First-principles data

1. hexagonal dimanganese phosphide (P6̄2m): DFT-PBEsol magnetic moment per atom 1.1 μ_B/atom
2. NiCl2, sheet: TPSS magnetic moment per atom 0.7 μ_B/atom
3. orthorhombic TiKOSe (Pmm2): DFT (LDA) magnetic moment per atom 0.2 μ_B/atom
4. cubic Cu₃Ni (Pm3̄m), constrained to the PtCu₃ lattice: WC magnetic moment per atom 0.0 μ_B/atom
5. orthorhombic Ni₅PtMn₂ (Cmmm), under uniaxial strain of +2% in the [100] direction: DFT-PBE magnetic moment per atom 1.2 μ_B/atom
6. orthorhombic CoYB₄ (Pbam): DFT-PBE magnetic moment per atom 0.0 μ_B/atom
7. rhombohedral Cr₂ZrHf₂N₅ (R3m), +1.5% (0001) biaxial strain: DFT (LDA) magnetic moment per atom 0.4 μ_B/atom
8. cubic CrAgRb₂F₆ (Fm3̄m): DFT-r2SCAN magnetic moment per atom 0.3 μ_B/atom
9. rhombohedral Ni₂OS (R3̄m): SCAN magnetic moment per atom 0.0 μ_B/atom
10. rhombohedral Cr₂Ti₆NaO₁₃ (R3̄): DFT-r2SCAN magnetic moment per atom 0.0 μ_B/atom
11. monoclinic NiFeLa₂O₆ (P2₁/c): PBE+U magnetic moment per atom 0.6 μ_B/atom
12. Hf3Co3GeSi2 (P-62m): DFT-PBE (remark: doubtful) magnetic moment per atom 0.1 μ_B/atom